Calculated properties

Within derived from Berry phases for the Born charges (r2SCAN+U), HfO4V (space group C2/m, No. 12) is found to have a largest principal component of the Born dynamical charge on vanadium of 5.26 e. Within derived from Berry phases for the Born charges (r2SCAN+U), CuMg2O8V2 (space group P21/c, No. 14) is found to have a largest principal component of the Born dynamical charge on vanadium of 4.20 e. Mg4O5V (space group C2/m, No. 12) was studied in derived from Berry phases for the Born charges (r2SCAN+U), where its largest principal component of the Born dynamical charge on vanadium equals 1.79 e. Ag2MnO7V2 (space group P-421m, No. 113) was studied in derived from Berry phases for the Born charges (r2SCAN+U), where its largest principal component of the Born dynamical charge on vanadium equals 4.54 e.